Computed values

We ran r2SCAN+rVV10 on polar Pca2₁ HfO<sub>2</sub> containing Gd on 6.25% of cation sites together with compensating O-site vacancies on 1.56% of O sites (one Hf<sub>30</sub>Gd<sub>2</sub>O<sub>63</sub> quasi-random supercell as a single-domain (111) film, equibiaxial strain of 0%, Voigt axes set with 1 on the long axis and 3 on the polarization vector counted from the fluorite structure) and found that its piezoelectric tensor component e33 at fixed internal coordinates is 0.58 C m⁻², its internal-relaxation part of the piezoelectric stress coefficient e33 is -1.95 C m⁻² and its elastic stiffness coefficient C33, clamped-ion contribution is 441 GPa.
When a freestanding 0.66 nm (112) film of NbP (I4<sub>1</sub>md) (6-atomic-layer slab, asymmetrically terminated, topmost layer Nb) is calculated with PBEsol + non-self-consistent spin-orbit coupling on rescaled r2SCAN geometries (remark: functionals differ widely on its moments), the electronic density of states at the Fermi energy, N(E<sub>F</sub>) is 1.06 states/(eV atom).
When the reaction SiI4* → SiI3* + I* on Si-terminated NbSi2(10-12) is calculated with RPBE//rev-vdW-DF2 (remark: it probably has a faster way to split; the reactant is unbound in this method, so this means little), the barrier height from the adsorbed reactant to the transition state is 0.21 eV.
When polar Pca2₁ HfO<sub>2</sub> containing Sm on 12.5% of cation sites together with compensating O-site vacancies on 3.12% of O sites (no applied stress, one SQS realization with cell contents Hf<sub>28</sub>Sm<sub>4</sub>O<sub>62</sub>) is calculated with r2SCAN meta-GGA (remark: not checked against measurements), the B<sub>H</sub> is 199 GPa and the Hill average of the shear modulus, μ<sub>H</sub> is 90 GPa.
We ran DD-r2SCAN on calcium replacing aluminum in α-Al<sub>2</sub>O<sub>3</sub> (R-3c) (overall spin moment 2 μB when the defect charge is +1, 1 μB when it is 0) (remark: such values missed their lab check) and found that its free-to-bound emission linewidth at 0 K (electron capture in charge state +1) is 0.87 eV.
We ran r2SCAN+rVV10 on the reaction MoO2Br2 → MoO2Br* + Br* on clean Co(0001) surface (0.84 nm² supercell) and found that its Bader partial charge on the reacting Co atom in the transition-state structure is 0.13 e, its Bader partial charge on the reacting Mo atom in the transition-state structure is 1.65 e and its Bader partial charge on the reacting Br atom in the transition-state structure is -0.51 e.
We ran HSE06 ΔSCF on r2SCAN geometries on a random atom in amorphous In-Ga-Zn oxide (In:Ga:Zn = 4:2:3) (defect-free) (remark: not checked against measurements; a learned potential made the glass) and found that its site-averaged oxygen 1s core-electron binding energy shift (ΔCEBE) for the 4 sites bonded to 2 indium and 1 zinc atoms, relative to the oxygen mean in the defect-free film is -0.19 eV, its site-averaged oxygen 1s core-electron binding energy shift (ΔCEBE) for the 3 sites bonded to 2 indium and 2 zinc atoms, relative to the oxygen mean in the defect-free film is -0.41 eV, its site-averaged oxygen 1s core-electron binding energy shift (ΔCEBE) for the 5 sites bonded to 3 indium and 1 zinc atoms, relative to the oxygen mean in the defect-free film is -0.16 eV, its site-averaged oxygen 1s core-electron binding energy shift (ΔCEBE) for the 7 sites bonded to 1 indium and 2 gallium atoms, relative to the oxygen mean in the defect-free film is 0.09 eV, its mean shift in O 1s core-electron binding energy (ΔCEBE) across the 9 sites whose first coordination shell is 1 In, 1 Ga and 1 Zn, measured from the O average in the defect-free film is -0.01 eV and its Zn 2p BE shift vs. the defect-free film's Zn mean (average of 12 sites) is 0.13 eV.
When the Langmuir–Hinshelwood reaction between TiBr<sub>2</sub>* and H* giving TiBr* and HBr* on Si-terminated TiSi(210) (axis convention b < c < a) is calculated with RPBE//rev-vdW-DF2 (remark: this method puts whole depositions too far uphill), the ΔE of reaction with adsorbates at infinite separation is 2.12 eV.
When the reactant complex of the gas-phase ligand exchange Al(CH3CH(CH3)O)(CH3)2 + AlCl3 → Al(CH3)2Cl + Al(CH3CH(CH3)O)Cl2 (singlet) is calculated with ωB97M-V//ωB97X-D3(BJ) (remark: not checked against measurements), the ΔH_298 with respect to the isolated reactants is -115.7 kJ/mol.
When CH<sub>3</sub>C adsorbed on Ru(10-15) (surface cell area 1.35 nm²) is calculated with r2SCAN+rVV10//rev-vdW-DF2 (remark: a forced packing, past saturation), the adlayer formation energy per adsorbate at 12.6/nm², with gaseous CH<sub>4</sub> and H<sub>2</sub> as reference states is 2.17 eV.
We ran binary-encounter-Bethe (BEB) theory on Hartree-Fock orbitals with an ωB97M-V threshold on gaseous IrCp(CO)(CNMe) (name: carbonyl(cyclopentadienyl)(methyl isocyanide)iridium) (remark: not checked against measurements; Hartree-Fock's electronic state may differ from DFT's) and found that its maximum total ionisation cross section by electron impact is 25.5 Å² and its position of the maximum in the electron ionisation cross-section is 77 eV.
When a vacancy of Hf beside a vacancy of S in free-standing monolayer 1T-HfS2 is calculated with dielectric-dependent range-separated hybrid r2SCAN (remark: one charge is never the lowest in HSE06 (negative U); such values missed their lab check), the E(2+/+) - E<sub>VBM</sub> is 1.28 eV, the E<sub>CBM</sub> - E(2+/+) is 1.77 eV, the Fermi-level position of the +2/+1 charge-state transition, with the vacuum level as zero is -6.21 eV, the E(+/0) - E<sub>VBM</sub> is 0.57 eV, the E<sub>CBM</sub> - E(+/0) is 2.48 eV and the Fermi-level position of the +1/0 charge-state transition, with the vacuum level as zero is -6.92 eV.